DFT results

Co2Cu (I4/mcm, #140); PET-OMat-S (machine-learned potential); E_f 0.41 eV atom⁻¹
LiInSeTe (I212121, #24), +1.5% equibiaxial strain in (001); PBE; cell volume per atom 30.7 Å³/atom
tetragonal SrC2 (I4/mmm, #139); GW (G0W0@PBE); calculated lowest direct band-gap energy E_dir 4.400 eV
LiCdF3 (Pm-3m); r2SCAN; electron band mass 0.53 m₀